Calculated properties

1. Th$_6$GdPb$_4$LiCl$_{36}$ (space group P3, trigonal): r2SCAN+rVV10 crystal density 4.20 g/cm^3, ΔE vs. competing phases 81 meV per atom, cohesive energy 4.38 eV atom⁻¹
2. Cu$_3$IrMg$_2$ (space group R$\bar{3}$m, rhombohedral): DFT (r2SCAN) crystal density 8.26 g/cm^3, ΔE vs. competing phases -18 meV per atom, cohesive energy 3.92 eV atom⁻¹, DOS at the Fermi level 0.42 per eV per atom